Calculated properties

| crystal | functional | remark | result |
|---|---|---|---|
| the reaction Ti(CH3C(CH3)O)* → Ti* + CH3C(CH3)O* on N/Ti-terminated TiN(100) | rev-vdW-DF2 | this method missed its lab check | forward barrier E$_{a}$,fwd, referenced to the adsorbed reactant 1.78 eV |
| the reaction SiHI3* → SiI3* + H* on Ru/Si-terminated CsCl-type RuSi(110) | rev-vdW-DF2 | this method missed its lab check; the path may rise further; it probably has a faster way to split; only an estimate, as no saddle converged | forward barrier E$_{a}$,fwd, referenced to the adsorbed reactant 0.21 eV; E$_{a}$,app (from the gas-phase reactant) -0.93 eV |